First-principles data

monoclinic hafnium oxide, pair made of F at the O position and a F interstitial defect, charge +1, spin 1/2, on the O site with 3 Hf at a mean 2.08 Å, about C1 symmetry, nucleus: Hf with 6 O at 2.04 to 2.22 Å and 2 F at 2.22 to 2.43 Å, 2.21 Å from the atom with the most spin by DFT-HSE06 (remark: a lower, rearranged state exists; the isotropic part lacks core polarization) => ¹⁷⁷Hf HFC principal value Aii (lowest in magnitude) -6.86 MHz, hafnium-177 hyperfine interaction tensor eigenvalue with the middle absolute value -9.38 MHz, ¹⁷⁷Hf HFC principal value Aii (greatest in magnitude) -10.0 MHz